{"compound": "β-Ga2O3", "system": "+4.5% uniaxial deformation along [100], cell otherwise fixed", "method": "PET-OMat-S (machine-learned potential)", "energy relative to the unstrained cell [meV/atom]": 13.45, "uniaxial stress, positive in tension [GPa]": 8.208}
{"compound": "Mo6PtAl", "space_group": "Pm-3, No. 200", "system": "uniaxial strain ∥ [001]: +1%", "method": "EAM (force field)", "energy relative to the unstrained cell [meV/atom]": 1.651, "uniaxial stress, positive in tension [GPa]": 3.255}
{"compound": "CuAu-ordered GaAs0.5Sb0.5", "space_group": "P-4m2, No. 115", "system": "uniaxial strain ∥ [001]: +0.5%", "method": "DFT-PBE", "energy relative to the unstrained cell [meV/atom]": 0.128, "uniaxial stress, positive in tension [GPa]": 0.319}
{"compound": "Li2MgZrO4", "space_group": "I-4m2", "system": "+1.6% uniaxial strain along [001], other dimensions held", "method": "rigid-ion Morse (force field)", "energy relative to the unstrained cell [meV/atom]": 0.788, "uniaxial stress, positive in tension [GPa]": 1.531}
{"compound": "Ca2NI", "space_group": "R-3m, No. 166", "system": "uniaxial strain ∥ [11-20]: -3%", "method": "PBEsol+D3(BJ)", "energy relative to the unstrained cell [meV/atom]": 7.422, "uniaxial stress, positive in tension [GPa]": -3.778}
{"compound": "gamma-GeTe", "system": "biaxial ε∥ = -1%, (001) plane", "method": "r²SCAN+rVV10", "energy relative to the unstrained cell [meV/atom]": 1.594, "mean in-plane stress, positive in tension [GPa]": -0.870}
{"compound": "cubic Laves phase TiCo2", "system": "+3% uniaxial deformation along [001], cell otherwise fixed", "method": "SevenNet-0 (machine-learned potential)", "energy relative to the unstrained cell [meV/atom]": 6.941, "uniaxial stress, positive in tension [GPa]": 5.853}
{"compound": "W2MoS6", "space_group": "P3m1, No. 156", "system": "(0001) plane strained biaxially by +3%, remaining dimensions unchanged", "method": "GFN1-xTB (tight binding)", "remark": "doubtful: it relaxed to a cell whose proportions differ from the given one's by over 8%", "energy relative to the unstrained cell [meV/atom]": 20.89, "mean in-plane stress, positive in tension [GPa]": 6.190}
{"compound": "MgO", "system": "biaxial ε∥ = -0.8%, (111) plane", "method": "DFT-PBEsol", "energy relative to the unstrained cell [meV/atom]": 1.494, "mean in-plane stress, positive in tension [GPa]": -3.227}
{"compound": "WTi3Si2Ge2", "space_group": "Pm, No. 6", "system": "(001) plane strained biaxially by -3.6%, remaining dimensions unchanged", "method": "DFT-PBEsol", "energy relative to the unstrained cell [meV/atom]": 46.03, "mean in-plane stress, positive in tension [GPa]": -14.14}
{"compound": "Sc3AlN4", "space_group": "P21/m", "system": "-3.6% biaxial strain in the (001) plane", "method": "DFT-r2SCAN", "energy relative to the unstrained cell [meV/atom]": 50.55, "mean in-plane stress, positive in tension [GPa]": -21.95}
{"compound": "PtH4", "space_group": "I41md", "system": "-2% biaxial strain in the (001) plane", "method": "DFT-PBEsol", "energy relative to the unstrained cell [meV/atom]": 1.782, "mean in-plane stress, positive in tension [GPa]": -1.770}